Crystal; Symmetry; Functional; Remark; Formation energy [eV per atom]
Hf2Zn; I4/mmm; SCAN; doubtful: it includes the strain energy of another functional's geometry; -0.22